DFT results

crystal; symmetry; system; theory; calculated smallest direct gap [eV]
monoclinic InGaAl2P4; Cm; (001) plane strained biaxially by -4.5%; PBE0; 2.863